DFT results

Calculations on AlV2F9 (P-3m1) with r²SCAN+U yield a maximum local moment m_max of 1.53 μ_B, a magnetisation μ_0M of 0.00 T and an energy change from FM to the most stable non-FM ordering of -5 meV per magnetic atom.
Calculations on Sc3TiAs2S2 (P4/mmm) with DFT (r2SCAN) yield a bulk elastic modulus of 96 GPa.